When a neutral vacant Si site in Ho₃GeSi₄ in P-62c, hexagonal (Si-rich) is calculated with PBEsol, the formation energy E_f is 1.23 eV.